First-principles data

Co3Ag7 (space group C2/m) (on the lattice of Co3Pt7) was studied in PBEsol, where its net magnetic moment μ equals 0.46 Bohr magnetons per atom.